Calculated properties

N_S in free-standing monolayer GaS was studied in r2SCAN+rVV10 + spin-orbit coupling (remark: such values missed their lab check), where its donor level (+1/0) above Ev equals -0.04 eV, its donor level (+1/0) below Ec equals 2.85 eV, its CTL (+1/0) w.r.t. vacuum equals -6.53 eV, its acceptor level (0/-1) above Ev equals 1.22 eV, its acceptor level (0/-1) below Ec equals 1.58 eV and its CTL (0/-1) w.r.t. vacuum equals -5.27 eV.

In interstitial in a-Si3N4 (lowest-energy site per supercell, averaged over supercells) was studied in r2SCAN (remark: not checked against measurements; a learned potential made the glass; the guest binds to a flaw of the glass in some cells), where its transition level (+3/+1) above Ev equals 0.43 eV.

A substitutional Nb impurity at the Si site in ordered Ge0.25Si0.75 [No. 115] (ordered alloy, 2g site coordinated by 2 Si and 2 Ge, mean distance 2.38 Å) was studied in r2SCAN with HSE06 band edges (remark: less sure for a partly filled d or f shell; a charge may not be stable; this method missed its lab check), where its donor level (+1/0) above Ev equals 0.41 eV, its donor level (+1/0) below Ec equals 0.52 eV, its acceptor level (0/-1) above Ev equals 0.56 eV and its acceptor level (0/-1) below Ec equals 0.36 eV.

Within HSE06, a defect pair of an interstitial Cl atom and a monovacancy in Si-I (charge-state-specific ground-state geometry) (remark: the spin is unsure) is found to have a double donor level (+2/+1) above Ev of 0.16 eV, a pressure coefficient of ε(+2/+1) − EV of -1 meV/GPa and a pressure dependence of the (+2/+1) level depth below EC, d(EC − ET)/dP of -17 meV/GPa.

an adatom of Y on free-standing monolayer InSe was studied in HSE06 (remark: the same atoms are lower as another defect; such values missed their lab check), where its donor level (+1/0) above Ev equals 1.61 eV, its donor level (+1/0) below Ec equals 0.65 eV, its CTL (+1/0) w.r.t. vacuum equals -4.82 eV, its acceptor level (0/-1) above Ev equals 2.12 eV, its acceptor level (0/-1) below Ec equals 0.15 eV and its CTL (0/-1) w.r.t. vacuum equals -4.31 eV.

Pd on Hf's site in monoclinic HfO2 [P21/c] was studied in DD-RSH-CAM (remark: less sure for a partly filled d or f shell), where its acceptor level (0/-1) above Ev equals 2.68 eV, its acceptor level (0/-1) below Ec equals 4.10 eV, its double acceptor level (-1/-2) above Ev equals 3.09 eV, its double acceptor level (-1/-2) below Ec equals 3.69 eV, its triple acceptor level (-2/-3) above Ev equals 4.89 eV and its triple acceptor level (-2/-3) below Ec equals 1.90 eV.

Within dielectric-dependent range-separated hybrid r2SCAN, Zr substituting for Se in free-standing monolayer 1T-ZrSe2 (remark: depends on the cell's size; the same atoms are lower as another defect; such values missed their lab check) is found to have an acceptor level (0/-1) above Ev of 1.57 eV, an acceptor level (0/-1) below Ec of 0.25 eV and a CTL (0/-1) w.r.t. vacuum of -4.93 eV.

Within HSE06, a substitutional Mn impurity at the Si site in beta-Si3N4 (charge-state-specific ground-state geometry) (remark: not checked against measurements) is found to have a double acceptor level (-1/-2) above Ev of 2.91 eV, a pressure coefficient of ε(-1/-2) − EV of 26 meV/GPa and a pressure dependence of the (-1/-2) level depth below EC, d(EC − ET)/dP of -12 meV/GPa.

Experimentally, CdSe (P63mc) has a defect level above the valence band of 0.109 eV (for Na, acceptor). A substitutional Na impurity at the Cd site in hexagonal CdSe was studied in HSE06 + a hydrogenic model with r2SCAN's band mass (remark: spin-orbit coupling matters here, and is left out; not checked against measurements), where its acceptor level (0/-1) above Ev equals 0.10 eV and its acceptor level (0/-1) below Ec equals 1.49 eV.

Within r2SCAN with HSE06 band edges, a substitutional Cu impurity at the Al site in sapphire (Al2O3) (remark: less sure for a partly filled d or f shell; the carriers may be the host's own; a charge may not be stable; the host's gap may be too narrow; this method missed its lab check) is found to have a double donor level (+2/+1) above Ev of 0.58 eV and a double donor level (+2/+1) below Ec of 7.53 eV.

Within DD-RSH-CAM, a substitutional Ir impurity at the Zr site in monoclinic ZrO2 [No. 14] (remark: spin-orbit coupling matters here, and is left out; less sure for a partly filled d or f shell; the carriers may be the host's own; a charge may not be stable) is found to have a triple donor level (+3/+2) above Ev of 0.53 eV and a triple donor level (+3/+2) below Ec of 5.76 eV.

In experiments on SiC (4H, P63mc), the defect level below the conduction band is 93 meV (for P, donor, deeper of two levels). A substitutional P impurity at the Si site in 4H-SiC (lattice site of multiplicity 2 and Wyckoff letter a, bonded to 4 C, bond lengths averaging 1.88 Å) was studied in HSE06 + a hydrogenic model with r2SCAN's band mass (remark: the host's gap may be too narrow; this method missed its lab check), where its donor level (+1/0) above Ev equals 3.09 eV and its donor level (+1/0) below Ec equals 0.05 eV.

Within DD-r2SCAN, Nb on Ga's site in beta-Ga2O3 [C2/m] (in its lowest form at each charge) (remark: not checked against measurements) is found to have a double donor level (+2/+1) above Ev of 3.63 eV, a pressure coefficient of ε(+2/+1) − EV of 3 meV/GPa and a pressure dependence of the (+2/+1) level depth below EC, d(EC − ET)/dP of 42 meV/GPa.

An interstitial Li atom in zinc-blende BP was studied in r2SCAN with HSE06 band edges + a hydrogenic model with r2SCAN's band mass (remark: a lower state may be missing), where its donor level (+1/0) above Ev equals 1.91 eV and its donor level (+1/0) below Ec equals 0.06 eV.

a lone Sn adatom on free-standing phosphorene-like (puckered) monolayer SnSe was studied in r2SCAN+rVV10 + spin-orbit coupling (remark: such values missed their lab check), where its double donor level (+2/+1) above Ev equals 0.42 eV, its double donor level (+2/+1) below Ec equals 0.88 eV, its CTL (+2/+1) w.r.t. vacuum equals -4.22 eV, its donor level (+1/0) above Ev equals 0.56 eV, its donor level (+1/0) below Ec equals 0.74 eV and its CTL (+1/0) w.r.t. vacuum equals -4.08 eV.

Within DD-RSH-CAM, an interstitial F atom in LiNbO3-type LiTaO3 (remark: a lower state may be missing; an unsure finite-size correction; the carriers may be the host's own; a charge may not be stable; the guest may have taken a host atom's site; this method missed its lab check) is found to have a transition level (+5/+3) above Ev of 1.35 eV and a transition level (+5/+3) below Ec of 5.27 eV.

A substitutional Sb impurity at the Al site in ordered Ga0.125Al0.875N [No. 8] (alloy with ordered site occupancy, 4b crystallographic site with 4 adjacent nitrogen atoms, 1.89 Å away on average) was studied in r2SCAN with HSE06 band edges (remark: a charge may not be stable; the host's gap may be too narrow), where its acceptor level (0/-1) above Ev equals 4.77 eV, its acceptor level (0/-1) below Ec equals 0.46 eV, its double acceptor level (-1/-2) above Ev equals 4.91 eV and its double acceptor level (-1/-2) below Ec equals 0.32 eV.

An interstitial W atom in tausonite (SrTiO3) was studied in HSE06 (remark: a lower state may be missing; spin-orbit coupling matters here, and is left out; less sure for a partly filled d or f shell; the host's gap is unsure; this method missed its lab check), where its transition level (+5/+4) above Ev equals 2.80 eV, its transition level (+5/+4) below Ec equals 0.53 eV, its transition level (+4/+1) above Ev equals 3.04 eV, its transition level (+4/+1) below Ec equals 0.29 eV, its donor level (+1/0) above Ev equals 3.29 eV and its donor level (+1/0) below Ec equals 0.04 eV.

Within DD-r2SCAN, a substitutional Mn impurity at the Y site in cubic Y2O3 (charge-state-specific ground-state geometry) (remark: not checked against measurements) is found to have a donor level (+1/0) above Ev of 2.46 eV, a pressure coefficient of ε(+1/0) − EV of 44 meV/GPa and a pressure dependence of the (+1/0) level depth below EC, d(EC − ET)/dP of -15 meV/GPa.

Within HSE06, interstitial Zn in ScAl7N8 [Cm] (an ordered alloy) (remark: a lower state may be missing; the host's gap may be too narrow; this method missed its lab check) is found to have a transition level (+2/0) above Ev of 3.78 eV and a transition level (+2/0) below Ec of 1.60 eV.

Si_W defect in a free-standing 2H-WSe2 monolayer was studied in r2SCAN+rVV10 (remark: such values missed their lab check), where its double acceptor level (-1/-2) above Ev equals 1.82 eV, its double acceptor level (-1/-2) below Ec equals -0.12 eV and its CTL (-1/-2) w.r.t. vacuum equals -3.52 eV.

An interstitial P atom in ordered Hf0.5Zr0.5O2 [No. 4] (ordered alloy) was studied in r2SCAN with HSE06 band edges (remark: a lower state may be missing; the guest may have taken a host atom's site; the host's gap may be too narrow), where its transition level (-1/-3) above Ev equals 3.89 eV and its transition level (-1/-3) below Ec equals 1.81 eV.

A substitutional Nb impurity at the Hf site in 1T-HfS2 [No. 164] was studied in DD-RSH-CAM (remark: less sure for a partly filled d or f shell; this method missed its lab check), where its donor level (+1/0) above Ev equals 1.09 eV, its donor level (+1/0) below Ec equals 0.95 eV, its acceptor level (0/-1) above Ev equals 1.53 eV and its acceptor level (0/-1) below Ec equals 0.52 eV.

Within DD-RSH-CAM, Cu on B's site in BN [F-43m] (remark: less sure for a partly filled d or f shell; this method missed its lab check) is found to have a donor level (+1/0) above Ev of 0.97 eV, a donor level (+1/0) below Ec of 5.57 eV, an acceptor level (0/-1) above Ev of 1.96 eV, an acceptor level (0/-1) below Ec of 4.58 eV, a double acceptor level (-1/-2) above Ev of 4.82 eV and a double acceptor level (-1/-2) below Ec of 1.72 eV.

a single Bi atom adsorbed on a suspended 2H-WS2 monolayer was studied in r2SCAN+rVV10 + spin-orbit coupling (remark: its spin or shape changed in this method; such values missed their lab check), where its donor level (+1/0) above Ev equals 0.24 eV, its donor level (+1/0) below Ec equals 1.47 eV and its CTL (+1/0) w.r.t. vacuum equals -5.48 eV.

A substitutional Ga impurity at the Sn site in rutile SnO2 (charge-state-specific ground-state geometry) was studied in HSEsol (remark: not checked against measurements), where its acceptor level (0/-1) above Ev equals 0.60 eV, its pressure coefficient of ε(0/-1) − EV equals -4 meV/GPa and its pressure dependence of the (0/-1) level depth below EC, d(EC − ET)/dP equals 58 meV/GPa.

Fe on Ba's site in rhombohedral BaTiO3 [R3m] was studied in r2SCAN with HSE06 band edges (remark: less sure for a partly filled d or f shell; the host's gap is unsure; this method missed its lab check), where its double donor level (+2/+1) above Ev equals 1.37 eV, its double donor level (+2/+1) below Ec equals 2.59 eV, its donor level (+1/0) above Ev equals 2.43 eV and its donor level (+1/0) below Ec equals 1.53 eV.

Within DD-RSH-CAM, a substitutional Ge impurity at the Hf site in HfSiO4 [No. 141] (remark: the carriers may be the host's own; a charge may not be stable) is found to have a transition level (+2/0) above Ev of 1.78 eV and a transition level (+2/0) below Ec of 7.08 eV.

An interstitial Cl atom in cubic diamond (C) was studied in r2SCAN with HSE06 band edges (remark: a lower state may be missing; the host's gap may be too narrow), where its donor level (+1/0) above Ev equals 1.89 eV, its donor level (+1/0) below Ec equals 3.41 eV, its acceptor level (0/-1) above Ev equals 3.14 eV and its acceptor level (0/-1) below Ec equals 2.16 eV.

Fe_i (intralayer) in free-standing monolayer 2H-MoTe2 was studied in r2SCAN+rVV10 (remark: the carrier is lower when delocalised; such values missed their lab check), where its double acceptor level (-1/-2) above Ev equals 1.97 eV, its double acceptor level (-1/-2) below Ec equals -0.80 eV and its CTL (-1/-2) w.r.t. vacuum equals -3.10 eV.

Within r2SCAN with HSE06 band edges + a hydrogenic model with r2SCAN's band mass, an interstitial Cl atom in FeSi-type RuSi (remark: an unsure finite-size correction; a lower state may be missing; spin-orbit coupling matters here, and is left out; a level near a band edge may be too shallow; this method missed its lab check) is found to have a donor level (+1/0) above Ev of 0.73 eV and a donor level (+1/0) below Ec of 0.01 eV.

A substitutional Cr impurity at the Ge site in cristobalite-like GeSe2 [No. 122] was studied in DD-RSH-CAM (remark: less sure for a partly filled d or f shell; this method missed its lab check), where its donor level (+1/0) above Ev equals 0.23 eV, its donor level (+1/0) below Ec equals 2.64 eV, its acceptor level (0/-1) above Ev equals 0.64 eV, its acceptor level (0/-1) below Ec equals 2.23 eV, its double acceptor level (-1/-2) above Ev equals 1.70 eV and its double acceptor level (-1/-2) below Ec equals 1.17 eV.